At the HSE06 on r2SCAN geometries level, an In atom (neighbours O at 2.06, 2.10, 2.10, 2.18 and 2.21 Å; nearest metal In at 3.17 Å; 4.57 Å from the defect) at an O vacancy (charge +1; the missing O was bonded to 2 In and 1 Ga; nearest metals In at 1.9 Å, In at 2.0 Å, Ga at 2.6 Å, Ga at 2.7 Å and In at 3.5 Å) in am-InGaZnO4 (remark: a learned potential made the glass) shows a net s spin on the atom (in its PAW sphere) of 0.001 electrons, a net p spin on the atom (in its PAW sphere) of 0.000 electrons and a net d spin on the atom (in its PAW sphere) of 0.000 electrons. According to LAK on r2SCAN geometries, an In atom (neighbours O at 2.02, 2.07 and 2.16 Å; nearest metal In at 3.12 Å; 2.83 Å from the defect) with the most spin in its sphere at interstitial H (charge 0; as a hydroxyl; nearest metals Ga at 2.4 Å, Ga at 2.6 Å, In at 2.7 Å, In at 2.8 Å and Ga at 2.8 Å) in amorphous In-Ga oxide (In:Ga = 1:1) (remark: a learned potential made the glass; this form is never the stable one in HSE06) has a net s spin on the atom (in its PAW sphere) of 0.159 electrons, a net p spin on the atom (in its PAW sphere) of 0.120 electrons and a net d spin on the atom (in its PAW sphere) of -0.004 electrons.